DFT results

With r2SCAN, we obtain for an O vacancy with added 2 H near the interface of SiO2 on the polar faces of Al0.25Ga0.75N (1.0 Å into the amorphous SiO2 from interface 1, the metal face, (0001), of Al0.25Ga0.75N against SiO2) (remark: one site in one model; includes a wider rearrangement of the stack; the passivant doesn't stay bonded at the defect; not checked against measurements) a binding energy (positive if bound) relative to 2 separate atoms of interstitial H 3.8 Å into the amorphous SiO2 (Fermi level at the VBM of Al0.25Ga0.75N) of -2.25 eV.